transition-state theory on optB88-vdW//r2SCAN+rVV10 (no better than guessing on published processes) run on bare Ru(0001) vs. a-HfO2 (6.7 OH/nm²), initial uptake of dichlorobis(cyclopentadienyl)hafnium after the inhibitor (dimethylamino)trimethylsilane (100 Pa; a full layer wherever it stays), 10 Pa precursor partial pressure (remark: r2SCAN+rVV10 missed its lab check on sticking probabilities; first steps on ideal surfaces, not a film's selectivity; one patch of a glass that a learned potential made; this approach missed its lab check on selectivity; uptake on HfO2 is rough; uptake on Ru(0001) may be too high) finished: decadic logarithm of the uptake rate ratio r(Ru(0001))/r(HfO2) at 150 °C = 17.1, decadic logarithm of the uptake rate ratio r(Ru(0001))/r(HfO2) at 250 °C = 13.2